* amorphous HfO2 with 6.7 OH per nm², reaction O-H* + HfCp(NMe2)3 → O-Hf(C5H5)(NMe2)2* + HNMe2 (HfCp(NMe2)3 = (cyclopentadienyl)tris(dimethylamido)hafnium) at a full inhibitor layer of butyl(dimethylamino)dimethylsilane (bound by SiMe2(nBu)(NMe2) + H* → SiC6H15* + C2H7N; 2.5 per nm²), 1.19 nm² cell, gas at 10 Pa: transition-state theory on HSE06-D3(BJ)//r2SCAN+rVV10 (remark: not checked against measurements; from a constrained structure, not a true saddle; one patch of a glass that a learned potential made; with estimated vibrations) decadic logarithm of the rate coefficient in s⁻¹ for reaction out of the adsorbed state at 250 °C -54.7
* β-Si3N4(0001) surface terminated with 6.0 OH nm⁻² and 6.0 NH nm⁻², reaction RuCpEt(CO)2 → Ru(C5H5)Et(CO)* + CO (RuCpEt(CO)2 = dicarbonyl(cyclopentadienyl)(ethyl)ruthenium), surface cell area 1.50 nm², p = 10 Pa: transition-state theory on ωB97M-V//r2SCAN+rVV10 (remark: r2SCAN+rVV10 missed its lab check on sticking probabilities; the slab has a lower form; with estimated vibrations) decadic logarithm of the rate coefficient in s⁻¹ for reaction out of the adsorbed state at 250 °C -6.6
* amorphous SiO2 with 4.1 OH per nm², reaction aniline → NHPh* + H* (by N-H scission, opening one of the surface's Si-O bonds), 1.45 nm² cell, gas at 10 Pa: transition-state theory on HSE06-D3(BJ)//r2SCAN+rVV10 (remark: r2SCAN+rVV10 missed its lab check on sticking probabilities; one patch of a glass that a learned potential made; the slab has a lower form; with estimated vibrations) decadic logarithm of the rate coefficient in s⁻¹ for reaction out of the adsorbed state at 250 °C -5.7
* bare Ru(0001) slab, reaction [C6H5N]H* + Ta(NMe2)5 → [C6H5N]Ta(NMe2)4* + HNMe2 (Ta(NMe2)5 = pentakis(dimethylamido)tantalum) at a full inhibitor layer of aniline (bound by aniline → C6H6N* + ½ H2; 1.9 per nm²), less one molecule per cell,, surface cell area 1.57 nm², p = 10 Pa: transition-state theory on rev-vdW-DF2//r2SCAN+rVV10 (remark: not checked against measurements; with estimated vibrations) decadic logarithm of the rate coefficient in s⁻¹ for reaction out of the adsorbed state at 250 °C -0.7
* OH-terminated amorphous Al2O3 (7.2 OH nm⁻²), reaction O-H* + Ru(dmbd)(CO)3 → O-Ru(CO)3(dmbd·H)* (Ru(dmbd)(CO)3 = tricarbonyl(2,3-dimethylbutadiene)ruthenium), surface cell area 1.11 nm², p = 10 Pa: transition-state theory on optB88-vdW//r2SCAN+rVV10 (remark: r2SCAN+rVV10 missed its lab check on sticking probabilities; a lower path may exist; one patch of a glass that a learned potential made; the slab has a lower form; with estimated vibrations) decadic logarithm of the rate coefficient in s⁻¹ for reaction out of the adsorbed state at 250 °C 1.0
* bare Mo(110) slab, reaction MoO2Cl2 → MoO2Cl* + Cl* at a full inhibitor layer of 1-hexyne (bound by BuCCH → C6H9* + ½ H2; 5.9 per nm²), less one molecule per cell,, surface cell area 1.54 nm², p = 10 Pa: transition-state theory on rev-vdW-DF2//r2SCAN+rVV10 (remark: not checked against measurements; from a constrained structure, not a true saddle; the rate leaves out the wait in a deeper state, so may be far too fast; the top may be a constrained point on the way into the layer; with estimated vibrations) decadic logarithm of the rate coefficient in s⁻¹ for reaction out of the adsorbed state at 400 °C 7.3
* bare W(110) slab, reaction [C5H14NSi]* + AlEt3 → Et* + [C5H14NSi]AlEt2* (AlEt3 = triethylaluminium) at a full inhibitor layer of (dimethylamino)trimethylsilane (bound by SiMe3(NMe2) → SiC5H14N* + ½ H2; 2.0 per nm²), surface cell area 1.48 nm², p = 10 Pa: transition-state theory on rev-vdW-DF2//r2SCAN+rVV10 (remark: not checked against measurements; with estimated vibrations) decadic logarithm of the rate coefficient in s⁻¹ for reaction out of the adsorbed state at 250 °C -7.7
* bare Cu(111), reaction Ru(tmm)(CO)3 → Ru(tmm)(CO)2* + CO* (Ru(tmm)(CO)3 = tricarbonyl(trimethylenemethane)ruthenium) at a full inhibitor layer of butanethiol (bound by BuSH → C4H9S* + ½ H2; 6.1 per nm²), less one molecule per cell,, 1.48 nm² cell, gas at 10 Pa: transition-state theory on rev-vdW-DF2//r2SCAN+rVV10 (remark: not checked against measurements; from a constrained structure, not a true saddle; the inhibitors move aside, over an unknown barrier; with estimated vibrations) decadic logarithm of the rate coefficient in s⁻¹ for reaction out of the adsorbed state at 250 °C -15.7